Relaxed structures from a DFT study of the aqueous cleavage of the Si-Si bond of SiH3-SiH3 (a cluster model of silicon) by F⁻; 1 further explicit water

They can include metastable forms and fragments. Learned potentials proposed many of the starting structures.

The reactants' complex (1 F, 8 H, 1 O and 2 Si atoms, charge -1, singlet), relaxed in B3LYP-D4 in a continuum of water:
12
pbc="F F F"
Si 0.323 0.274 -1.574
Si 1.407 0.021 0.479
F -0.906 -1.431 0.136
O -2.489 -0.019 1.475
H 0.266 -0.983 -2.361
H 1.098 1.233 -2.429
H -1.029 0.873 -1.451
H 1.877 -1.367 0.716
H 0.582 0.481 1.626
H 2.641 0.871 0.515
H -1.935 0.629 1.933
H -1.834 -0.583 0.935

The products' complex (1 F, 8 H, 1 O and 2 Si atoms, charge -1, singlet), relaxed in B3LYP-D4 in a continuum of water:
12
pbc="F F F"
Si 1.599 0.234 -0.308
Si -2.315 -0.619 0.122
F 1.554 -0.593 -1.919
O 1.589 0.964 1.337
H 0.891 1.393 -0.938
H 0.839 -0.928 0.241
H 3.094 0.209 -0.397
H -1.812 -0.415 -1.257
H -1.793 0.445 1.012
H -1.886 -1.948 0.621
H 2.039 1.821 1.372
H -3.799 -0.561 0.112

An intermediate (1 F, 8 H, 1 O and 2 Si atoms, charge -1, singlet), relaxed in B3LYP-D4 in a continuum of water:
12
pbc="F F F"
Si -1.362 -0.417 -0.377
Si -0.253 0.996 1.137
F 0.221 0.068 -1.539
O 2.553 -0.962 -0.965
H -2.574 -0.78 0.509
H -0.874 -1.814 -0.555
H -2.155 0.186 -1.487
H -0.947 1.145 2.452
H -0.094 2.376 0.592
H 1.122 0.506 1.446
H 1.663 -0.571 -1.177
H 2.7 -0.732 -0.036

An intermediate (1 F, 8 H, 1 O and 2 Si atoms, charge -1, singlet), relaxed in B3LYP-D4 in a continuum of water:
12
pbc="F F F"
Si 1.03 1.988 -0.955
Si 0.185 -1.105 0.765
F 1.229 3.546 -1.477
O -2.782 -2.665 0.266
H 0.998 1.203 -2.204
H 2.217 1.748 -0.114
H -0.251 2.028 -0.225
H 0.717 -0.209 -0.369
H 0.39 -0.077 1.876
H 1.505 -1.848 0.983
H -1.909 -2.204 0.43
H -3.33 -2.406 1.024

An intermediate (1 F, 8 H, 1 O and 2 Si atoms, charge -1, singlet), relaxed in B3LYP-D4 in a continuum of water:
12
pbc="F F F"
Si -1.165 1.219 -1.228
Si 0.965 -1.722 1.44
F -2.74 1.512 -1.786
O 0.874 0.819 -0.601
H -0.489 2.291 -1.985
H -1.423 1.448 0.209
H -1.05 -0.174 -1.701
H -0.366 -2.132 2.067
H 1.369 -3.108 0.941
H 1.789 -1.74 2.726
H 1.297 1.562 -0.138
H 0.94 0.025 0.055
